{"formula": "Na3In(PO4)2", "sg": "C2/m", "case": "(111) surface, ending in half a plane of Na over O, from the bulk band edges", "xc": "HSE06", "ionization energy [eV]": 7.25}
{"formula": "Na2VO(P2O7)", "sg": "P21/c", "case": "(110) surface, ending in O over O and O, from the bulk band edges", "xc": "HSE06", "ionization energy [eV]": 8.29}
{"formula": "ZrAg2F6", "sg": "P4_2/mnm", "case": "(110) surface, outermost layer F, subsurface 2 F, from the bulk band edges", "xc": "r2SCAN", "ionization energy [eV]": 7.13}
{"formula": "Bi2Ga4O9", "sg": "Pbam", "case": "(010) surface, ending in Bi (out of BiGa) over 2 O, Ga (out of BiGa), O, O, Ga2O, O, O, BiGa, 2 O, 2 O, BiGa and O, from the bulk band edges", "xc": "HSE06", "ionization energy [eV]": 6.79}
{"formula": "BeZnTe2", "sg": "Pmn2_1", "case": "(010) surface, outermost layer BeTe, subsurface BeTe, from the bulk band edges", "xc": "HSE06", "ionization energy [eV]": 5.53}
{"formula": "K2NaCoC6N6", "sg": "P2_1/c", "case": "(001) surface, outermost layer N, subsurface K and C, from the bulk band edges", "xc": "HSE06", "ionization energy [eV]": 8.23}
{"formula": "Ru2MgO8", "sg": "P1", "case": "(001) surface, outermost layer O, subsurface O and Ru, from the bulk band edges", "xc": "HSE06", "ionization energy [eV]": 6.43}
{"formula": "CaMg2S3O12", "sg": "P6_3/m", "case": "(11-20) surface, outermost layer 2 O, subsurface 2 O, S and 2 S, from the bulk band edges", "xc": "HSE06", "ionization energy [eV]": 10.45}
{"formula": "MgHg2S3", "sg": "Cmc21", "case": "(100) surface, ending in HgS over MgS, from the bulk band edges", "xc": "r2SCAN+rVV10", "ionization energy [eV]": 6.10}
{"formula": "Nb2Se9", "sg": "P-1", "case": "(10-1) surface, outermost layer Se, subsurface Se and Se, from the bulk band edges", "xc": "r2SCAN+rVV10", "ionization energy [eV]": 4.90}
{"formula": "La3WO7", "sg": "P21/m", "case": "(001) surface, ending in half a plane of O over O and O, from the bulk band edges", "xc": "r2SCAN+U", "ionization energy [eV]": 3.78}
{"formula": "CaGe(PO4)2", "sg": "C2/c", "case": "(100) surface, ending in half a plane of Ca over O, from the bulk band edges", "xc": "r2SCAN", "ionization energy [eV]": 5.13}
{"formula": "V2Ba2Te2O11", "sg": "P2_1/m", "case": "(100) surface, outermost layer O (out of VO), subsurface O, V (out of VO) and O, from the bulk band edges", "xc": "r2SCAN", "ionization energy [eV]": 8.22}
{"formula": "2H-GaAgO2", "sg": "P6_3/mmc", "case": "(10-10) surface, outermost layer AgO2, subsurface 2 Ga, from the bulk band edges", "xc": "HSE06", "ionization energy [eV]": 6.44}
{"formula": "Al10ZnO16", "sg": "R3m", "case": "(11-20) surface, outermost layer half a layer of Al4O8, subsurface ZnAl6O8, from the bulk band edges", "xc": "HSE06", "ionization energy [eV]": 8.19}
{"formula": "Zn3MgF8", "sg": "Cm", "case": "(110) surface, outermost layer F, subsurface F and Zn, from the bulk band edges", "xc": "HSE06", "ionization energy [eV]": 9.71}
{"formula": "LuYO3", "sg": "C2", "case": "(11-1) surface, ending in Lu2YO3 over LuO3, from the bulk band edges", "xc": "r2SCAN", "ionization energy [eV]": 5.12}
{"formula": "SrSnP2O8", "sg": "C2/c", "case": "(20-1) surface, outermost layer half a layer of Sr, subsurface O, from the bulk band edges", "xc": "r2SCAN", "ionization energy [eV]": 7.29}
{"formula": "MgCN2", "sg": "P63/mmc", "case": "(10-10) surface, ending in CN2 over 2 Mg, from the bulk band edges", "xc": "HSE06", "ionization energy [eV]": 6.99}
{"formula": "chalcopyrite MgSiAs2", "sg": "I-42d", "case": "(001) surface, ending in half a plane of As over MgSi, from the bulk band edges", "xc": "HSE06", "ionization energy [eV]": 5.74}
{"formula": "Zn3MgTe4", "sg": "I-42m", "case": "(001) surface, outermost layer half a layer of Zn, subsurface 2 Te, from the bulk band edges", "xc": "r2SCAN+rVV10", "ionization energy [eV]": 5.43}
{"formula": "CsSH", "sg": "I4/m", "case": "(211) surface, ending in H over Cs2S2, H and H, from the bulk band edges", "xc": "HSE06", "ionization energy [eV]": 5.02}
{"formula": "Ag2In2Te3S", "sg": "C2", "case": "(110) surface, ending in Ag over Te, from the bulk band edges", "xc": "r2SCAN+rVV10", "ionization energy [eV]": 5.17}
{"formula": "CaCTeO5", "sg": "Pbca", "case": "(010) surface, outermost layer O, subsurface Ca, from the bulk band edges", "xc": "HSE06", "ionization energy [eV]": 7.53}